Simulation summary

Task: estimate the r2SCAN+rVV10 result for BaHgSn [P63/mmc].
Answer: plasmonic quality −ε1/ε2 at 1064 nm 0.00, reflectance at 1064 nm 59 %, transmittance of daylight through a film 10 nm thick 38 % and contrast of the reflectance between polarisations at 1064 nm 1 points